Within DFT-LDA, SrCaAl4O8 (Imm2) is found to have a computed maximum bandgap in the neighbourhood of the Fermi energy of 4.275 eV and a computed energy of the lowest unoccupied state relative to the highest occupied state of 4.275 eV.
Within r2SCAN meta-GGA, a neutral vacant Pd site (Va<sub>Pd</sub>) (11-fold site) in Pd<sub>6</sub>CaAs<sub>4</sub> (P-6m2) (cell size N<sub>atoms</sub> = 33) is found to have an average outward movement of the atoms coordinating the defect site of -0.025 Å and a greatest distance moved by any host atom of 0.120 Å.
Neutral interstitial Mn (Mn<sub>i</sub>) in FeMn<sub>4</sub>Ge<sub>3</sub> (P-31m) (cell size N<sub>atoms</sub> = 32) was studied in r2SCAN meta-GGA (remark: doubtful: the result may have an error that comes from the set-up or the analysis), where its greatest distance moved by any host atom equals 1.683 Å.
Within r2SCAN meta-GGA, substitutional Si on the Al site (Si<sub>Al</sub>) in Al<sub>4</sub>Ag (C2/m) (1-in-24 replacement) is found to have a DOS near E<sub>F</sub> (about ±0.4 eV) of 0.342 states/eV per atom.
Within SevenNet-l3i5 (machine-learned potential), a neutral In vacancy (site 1 of 4) in In4Al4PAs7 (R3m) (48-atom cell, from the pure elements) is found to have a ΔE<sub>f</sub> of 1.77 eV.
MgRhSi2 (Cmcm) was studied in DFT-LDA, where its computed E<sub>gap</sub> equals 0.00 eV.
Within r2SCAN meta-GGA, CaYZn4 (Immm) is found to have a heat of formation of -0.37 eV atom⁻¹.
Within optB88-vdW, a neutral vacant Mo site (Va<sub>Mo</sub>) in GaPtMo<sub>6</sub> (Pm-3) (32-atom cell, chemical potentials of the pure elements) (remark: doubtful: it includes the strain energy of another functional's geometry) is found to have a ΔE<sub>f</sub> of 2.36 eV.